Calculated properties

LAK on r2SCAN geometries predicts that an In atom (with a share of the trapped electrons; neighbours O at 2.13, 2.15 and 2.36 Å; nearest metal Ga at 2.79 Å; 1.96 Å from the defect) at an O vacancy holding one H (charge -1; as H on metal; the missing O was bonded to 2 In and 1 Ga; nearest metals Ga at 1.5 Å, In at 2.0 Å, In at 2.4 Å, Ga at 3.0 Å and Ga at 3.4 Å) in amorphous oxide of In and Ga in the atomic ratio 1:2 (remark: such values missed their lab check, which had only other elements; a learned potential made the glass; metals trap two of the electrons, and in HSE06 such forms are almost never as stable as charge +1; the sign means little, as η is near 1) has an indium-115 quadrupolar coupling C_Q of -403 MHz and a quadrupole asymmetry parameter η of 0.95.
r2SCAN-D4//ωB97X-D3(BJ) gives the gas-phase dissociative electron attachment e⁻ + TiCl(OMe) → Ti(OMe)⁻ + Cl (remark: not checked against measurements) a minimum energy thermochemically required for the reaction at 0 K of 4.74 eV.
r2SCAN gives a Ga atom (bonded to 4 O; 2.99 Å from the defect) at interstitial H (charge -1; as a hydroxyl; nearest metals Zn at 2.5 Å, In at 2.7 Å, Zn at 2.7 Å, Ga at 3.0 Å and Zn at 3.2 Å) in amorphous InGaZnO4 of low density (5.24 g/cm³) (remark: not checked against measurements; a learned potential made the glass; metals trap two of the electrons, and in HSE06 such forms are almost never as stable as charge +1; includes a lasting rearrangement of the glass; without the cell's charged background, about 0.2 eV higher per unit of positive charge; with the core hole its sign may differ) an initial-state Ga 1s core-level binding energy shift relative to the Ga average in the defect-free film of 0.19 eV and a defect-induced initial-state shift in the Ga 1s binding energy of the same atom of -0.01 eV.
r2SCAN gives Ti at the (11-22)[1-100] symmetric tilt grain boundary of hcp Ru (substituting for Ru 2.3 Å from the boundary plane, one solute atom per 0.95 nm²) (remark: this method missed its lab check) an energy change on moving the solute from a substitutional site in bulk Ru to the segregation site of -0.10 eV.
r2SCAN predicts that the (O_S–Vac_Mo) defect complex in 2H-MoS2 (P63/mmc, no. 194) (2H polytype, at the measured lattice, charge -2) (remark: such values missed their lab check, which had only other elements) has an initial-state Mo 3d core-level binding-energy shift relative to the perfect crystal, averaged over 2 atoms 4.2 Å from the defect center of -1.04 eV.
r2SCAN predicts that the Ag-F pair (Ag on Cu's site and F on Cu's site) in Cu (Fm-3m, no. 225) (108-site supercell) has an Ag–F separation in the most stable configuration found of 2.82 Å.
optB88-vdW//rev-vdW-DF2 predicts that the surface reaction Mo(NH2)F6(ads) → Mo(NH2)F5(ads) + F(ads) on the Mo/N-terminated (001) plane of β-Mo2N (remark: the same calculation in rev-vdW-DF2 missed its lab check; the program warned about an electronic state) has an ETS − EIS, with the adsorbed reactant as initial state of 0.12 eV.
r2SCAN with HSE06 band edges predicts that the point defect Zn_i in tetragonal perovskite BaO3Ti (with the pure elements as reservoirs) (remark: the perfect host is probably unstable at 0 K; a lower state may be missing; not checked against measurements) has a formation energy (EF = Eg/2) of 1.44 eV and an energetically most favorable charge state, Fermi level halfway between VBM and CBM of 2 e.